First-principles data

As on Si's site with added H near the interface of SiO2 on Si0.75Ge0.25(001) strained to Si, 3.5 Å into the Si0.75Ge0.25 from interface 1
functional: HISS
remark: one site in one model; the passivant doesn't stay bonded at the defect; its depth differs with its charge; the same calculation in HSE06 missed its lab check
+1/0 trap level above the Si₀.₇₅Ge₀.₂₅ valence band edge: 0.17 eV